At the r2SCAN with half a core hole level, an O atom (of a hydroxyl; neighbours Zn at 2.00 Å (which has 4 O), In at 2.17 Å (5 O); H at 0.970 Å; 0.97 Å from the defect) at interstitial H (charge +1; as a hydroxyl; nearest metals Zn at 2.4 Å, Ga at 2.5 Å, In at 2.8 Å, In at 2.9 Å and Zn at 2.9 Å) in glassy InGaZnO4 (1 eV smearing, energy calibration from the experimental ZnO peak position) (remark: such values missed their lab check; a learned potential made the glass; includes a lasting rearrangement of the glass) shows an O K-edge absorption threshold (taken at a cross-section of 0.25 Mb) of 533.07 eV, a centroid energy of the O K-edge absorption spectrum between 528 and 548 eV of 539.85 eV, an O K-edge XANES peak energy (peak 1 of 2) of 538.7 eV and an O K-edge XAS peak position (peak 2 of 2) of 547.1 eV.